Calculated properties

| crystal | symmetry | system | measured | functional | remark | enthalpy of formation [eV atom⁻¹] |
|---|---|---|---|---|---|---|
| ScTaO4 | C2/c | - | - | r²SCAN | - | -3.43 |
| InSc5Y2N8 | Cmmm | - | - | GGA-PBEsol | - | -1.70 |
| bismuth(III) sulfide (Bi2S3) | R-3m | - | Bi2S3 (orthorhombic, Pnma): formation enthalpy = -143.1 kJ/mol, or -0.2966 eV/atom (298 K) | rev-vdW-DF2 | doubtful: it includes the strain energy of another functional's geometry | -0.48 |
| Au4O3S3 | C2 | - | - | LDA | doubtful | -0.21 |
| PtCoTi2Si2 | P21/m | - | - | GGA-PBE | doubtful: it includes the strain energy of another functional's geometry | -0.89 |
| AgCaAs | P63/mmc | - | - | r²SCAN | - | -0.86 |
| Cr2Mo2CN3 | P3m1 | - | - | SCAN | - | -0.39 |
| TaNbSb2 | Imm2 | - | - | GGA-PBE | doubtful: it includes the strain energy of another functional's geometry | -0.06 |
| In4Sb3N | P-43m | - | - | MACE-MPA-0 (machine-learned potential) | - | 0.05 |
| ordered AuZn0.75Cd0.25 | R-3m | - | - | PET-MAD-S 1.6 (machine-learned potential) | - | -0.10 |
| GeSb2Se2Te2 | R3m | sheet, 1 layer | - | optB88-vdW | doubtful: it includes the strain energy of another functional's geometry | -0.10 |
| Zn3Mg3Hg2S4Se4 | P1 | - | - | GGA-PBE | - | -0.80 |
| Cd3Nb | Pm-3m | - | - | RPBE | doubtful: it includes the strain energy of another functional's geometry | 0.21 |
| Hf4CN3 | I4/mmm | - | - | MACE-MPA-0 (machine-learned potential) | - | -1.67 |
| CoTiO3 | R-3 | - | formation enthalpy = -291.5 kcal/mol (298 K) | LDA | doubtful: it includes the strain energy of another functional's geometry | -2.37 |
| NiLaBP | P4/nmm | - | - | GGA-PBE | doubtful: it includes the strain energy of another functional's geometry | -0.72 |